Computed values

Task: estimate the r2SCAN meta-GGA result for the inversion domain boundary of the type IDB* on (10-10) in BeO (space group P63mc) (under 3% tensile strain along the plane's normal, counting the work against that constant stress) (remark: not checked against measurements).
Answer: fault energy per unit area 182 mJ/m²

Q: What does r²SCAN+SOC give for hexagonal Zr5AlSn3 (space group P63/mcm) (cell and coordinates from the r²SCAN meta-GGA)?
A: The ⟨vF⟩ is 3.32 ×10⁵ m/s.

Task: estimate the RPBE result for interfacial Ag in the Cu(111)/Si3N4(0001) coincidence interface (beta polymorph of Si3N4) (one impurity atom per 0.50 nm², near-coincidence match of 9:1 surface cells, in-plane rotation 0°, misfit accommodated by straining Si3N4 -0.3% and -0.3%) (remark: the same calculation in r2SCAN missed its lab check; an idealized interface, with no sites tried inside the Si3N4; the conductor would break within itself first; the fracture surfaces are metastable).
Answer: Rice-Wang strengthening energy per solute atom (positive = strengthening, negative = embrittling), solute remaining on the Cu surface -0.41 eV

Task: estimate the r2SCAN meta-GGA result for interstitial W in zinc blende GeSi.
Answer: Bader charge of the W atom in charge state +1 0.12 e and Bader charge of the W atom in charge state 0 0.02 e

Task: estimate the r²SCAN+rVV10 result for BCl3 adsorbed on fluorinated β-Ga2O3(010), with 2.9 terminal F and 8.7 bridging F per nm² (coverage 0.73 per nm², intact) (remark: the surface is metastable, as it has a lower form).
Answer: shortest bond from adsorbate Cl to surface Ga 2.39 Å, shortest bond from adsorbate B to surface F 1.42 Å and maximum adsorption-induced B–Cl bond length change 0.198 Å

Q: What does HSE06 hybrid DFT give for interstitial Ru in h-BN (space group P63/mmc) (remark: a lower state may be missing; this method missed its lab check on levels)?
A: The zero-phonon transition energy for hole capture by the q = 0 defect is 2.80 eV, the E_rel (h⁺ capture at q = 0) is 0.74 eV, the mean energy of the phonons coupled to hole capture by a centre of charge 0 is 92 meV, the lower bound on the electron–phonon coupling strength (Huang–Rhys S) for hole capture at defect charge 0 is 8.0, the classical hole capture barrier from the configuration coordinate diagram (initial charge 0) is 1.43 eV and the luminescence band maximum for radiative capture of a hole by the defect with charge 0 is 2.06 eV.

Task: estimate the CCSD(T)//ωB97X-D3(BJ) result for dissociative electron capture by gaseous SiH3(OH) to give SiH2(OH) + H⁻ (remark: not checked against measurements).
Answer: 0 K thermochemical threshold energy 3.22 eV

Task: estimate the optB88-vdW//rev-vdW-DF2 result for the (103) surface of ZrAl3 (space group I4/mmm) (outer planes as cut: Al/Al/Al/Zr at depths of 0.0/0.4/0.8/1.2 Å, axes: 4.0 × 4.0 × 17.3 Å) (remark: not checked against measurements).
Answer: γ_surf (at mid-range chemical potentials) 1.7 J/m²

Q: What does PBEsol ΔSCF on r²SCAN+rVV10 geometries give for a Mo atom (in Cl3MoO; bonded to O and 3 Cl, and to O of the surface) of the adsorbed product of the step O-H* + MoOCl4 → O-MoOCl3* + HCl on hydroxylated α-cristobalite SiO2(101) (single silanols, 4.9 OH/nm²) (at a coverage of 0.61/nm²) (remark: its lab check passed, but had no case like this; its calibration, in a metal, may not carry over; the product may have lower forms; less sure, as electrons probably drifted into a level that the hole pulls down; functionals disagree widely; less sure for a transition metal in a compound)?
A: The BE(Mo 3d5/2) relative to E_vac of the surface prior to adsorption (single-line experimental calibration) is 238.95 eV.

Task: estimate the scalar-relativistic r²SCAN result for an isolated system of one neutral zirconium atom and one neutral mercury atom (head-on impact, CM-frame energies, lowest electronic state obtained) (remark: not checked against measurements).
Answer: apsis of the collision at 300 eV 0.976 Å, apsis of the collision at 1000 eV 0.732 Å and apsis of the collision at 3000 eV 0.533 Å

Task: estimate the r2SCAN meta-GGA result for Pca2₁ Hf0.5Zr0.5O2 with Y on 6.25% and Ta on 6.25% of the cation sites (relaxed lattice parameters and positions (zero stress), one Hf14Zr14Y2Ta2O64 SQS, no configurational averaging) (remark: not checked against measurements).
Answer: ε∞ (mean) 4.88

Q: What does r²SCAN+rVV10 give for the reaction Ru(tmm)(CO)3 → C7H5O3Ru* + H* (by C-H scission; Ru(tmm)(CO)3 = tricarbonyl(trimethylenemethane)ruthenium) on bare iridium(111) (1.02 nm² surface unit cell) (remark: this method missed its lab check on barriers)?
A: The transition-state energy relative to the separated reactants is -2.98 eV.

Q: What does PBE0-D3(BJ)//ωB97X-D3(BJ) give for the gas-phase dissociation MoCl4I → MoCl4 + I (remark: not checked against measurements)?
A: The D_0 is 0.69 eV.

Q: What does HSE06 on r²SCAN geometries give for an O atom (bonded to 4 In at 2.06 to 2.52 Å) in amorphous In2O3 (a-In2O3) (sample 4, generated by quenching, no defect introduced) (remark: such values missed their lab check; a learned potential made the glass; the sign means little, as η is near 1)?
A: The nuclear quadrupole coupling constant C_Q of ¹⁷O is 3.59 MHz.

Task: estimate the rev-vdW-DF2 result for surface-bound HCN on silicon-terminated CoSi2(111).
Answer: adsorption zero-point energy difference, adsorbed minus free state 0.07 eV, q_ads (Bader) -1.50 e, change in work function due to adsorption of one adsorbate per 1.12 nm² -0.19 eV and highest harmonic wavenumber of the adsorbate 2918 1/cm

Q: What does ωB97M-V/SMD//B3LYP-D4 with no outer waters give for [MoOF5(OH)]²⁻ in aqueous solution (pent. bipyramidal, mult. = 1)?
A: The lowest Mo–F WBI is 0.41, the highest Wiberg bond index (WBI) between Mo and F is 0.54, the Wiberg index of the molybdenum–oxo bond is 1.84 and the WBI(Mo–OH) is 0.73.